Simulation summary

According to HSE06, the (010) surface of CdHg4SeTe4 (space group Imm2) (4.6 Å film) has a conduction band minimum below the vacuum level of 3.8 eV.
According to PBEsol, a magnesium atom occupying a copper lattice site (MgCu) in AgCuS (space group Cmcm) (Mg doping level: 12.5%) has a unit cell dimension a of 3.889 angstrom, a b lattice parameter of 6.865 angstrom, a unit cell dimension c of 8.164 angstrom, an average distance from the impurity site to the 3 nearest atoms of 2.375 angstrom and a relative change in mean atomic volume of 3.059 %.
According to SevenNet-0+D3(BJ) (machine-learned potential), I substituting for S (site 2 of 2) in 4H-ZnS (space group P63mc) (1 in 16) (remark: doubtful: the cell, or its vacuum, may be too small for this result) has a ΔE_sub of 1.0 eV.
At the r²SCAN level, a tantalum atom occupying a niobium lattice site (TaNb) in β-W-type Nb3In (on 1 of 24 sublattice sites) shows a unit cell dimension a of 5.307 angstrom, an average distance from the impurity site to the 14 nearest atoms of 3.078 angstrom and a relative change in mean atomic volume of 0.029 %.
According to r²SCAN, a gallium atom occupying a cadmium lattice site (GaCd) (site 3 of 3) in CuCd6InO8 (space group P-42m) (on 1 of 12 sublattice sites) has a unit cell dimension a of 5.015 angstrom, a unit cell dimension c of 9.719 angstrom, an average distance from the impurity site to the 4 nearest atoms of 1.868 angstrom and a relative change in mean atomic volume of -1.726 %.
According to r²SCAN, the (010) facet of Pd2NiTe4 (space group C2/m) (10.2 Å thick film) has a DOS near EF (about ±0.2 eV) of 0.588 states/eV per atom.
At the PBEsol level, the (10-11) facet of Ca2PbBr6 (space group P-31m) (9.0 Å thick film) shows a specific surface energy of 0.2 J/m².
At the r²SCAN level, Fe2Co (space group P-6m2) shows a volume of 10 A^3/atom.
At the HISS level, an isolated sheet of Ga2Se3 (space group C2/m) (layer count 1) shows a calculated energy band gap of 2.4 eV. In experiments on bulk Ga2Se3 (β, Cc), the band gap is 1.98 eV (300 K, electrical).
At the PBEsol level, Co2B (space group I4/mcm) shows a magnetic moment per atom of 0.6 μ_B/atom. As measured, it has a saturation moment per atom of 0.507 μB (Al2Cu type, bulk magnetic measurements).
According to HSE06, the (010) surface of In2Ga3AsSb4 (space group Imm2) (8.8 Å film) has an ionization energy of 4.8 eV.
According to r²SCAN, FeCoB (space group Ima2) has a volume of 9 A^3/atom.
At the r²SCAN-L level, Y2Pd3RhGe4 (space group C222) shows a DOS near EF (about ±0.4 eV) of 0.508 states/eV per atom.
According to HSE03, the (11-20) facet of Hf2CSe (space group R3m) (6.8 Å thick film) has a work function φ of 3.8 eV.
At the r²SCAN level, Sr2Ca6Ir (space group Fm-3m) shows a volume of 42 A^3/atom.
At the HSE06 level, the (100) facet of Co2Ge (space group Pnma) (9.9 Å thick film) shows a DOS near EF (about ±0.2 eV) of 0.161 states/eV per atom, an electron spin polarization in an energy window around EF of 34.19 % and a largest atomic spin magnetic moment of 2.025 μB.
According to r²SCAN, the (001) facet of RhPt2Bi4 (space group C2/m) (6.1 Å thick film) (remark: doubtful) has a DOS near EF (about ±0.2 eV) of 0.647 states/eV per atom.
According to LDA, an isolated sheet of Hf2ZrNbS8 (space group Pm) (layer count 1) has a calculated energy band gap of 0.0 eV.
According to LDA, an isolated sheet of TaMo2S3Se3 (space group Cm) (thickness of 2 layers) has a DOS near EF (about ±0.2 eV) of 0.390 states/eV per atom.
At the r²SCAN level, a neutral zinc self-interstitial (Zn_{i}) in ZnSnO3 (space group R32) (40 atoms per supercell, pure elements as reference) (remark: doubtful) shows an energy of formation of 3.4 eV.
At the r²SCAN+SOC level, the (110) facet of Ag4Cu (space group Pmmm) (9.1 Å thick film) (remark: doubtful) shows a DOS near EF (about ±0.2 eV) of 0.340 states/eV per atom.
At the r²SCAN level, the (11-20) surface of MnFe2Co (space group P-6m2) (6.1 Å film) (remark: doubtful) shows a work function φ of 3.8 eV.
At the r²SCAN level, a neutral vacancy on the phosphorus sublattice (VP) (6-fold site) in CaRu6P4 (space group P-6m2) (cell size N_atoms = 33) shows a DOS near EF (about ±0.4 eV) of 0.662 states/eV per atom.
At the HSE06 level, the (10-11) facet of Y2Hf2Ir3 (space group R-3m) (7.8 Å thick film) (remark: doubtful: it includes the strain energy of another functional's geometry) shows a specific surface energy of 2.0 J/m².